Simulation summary

LDA predicts that InLuN4Sc2 in Pmmm (remark: doubtful: it includes the strain energy of another functional's geometry) has an E_form of -1.63 eV per atom.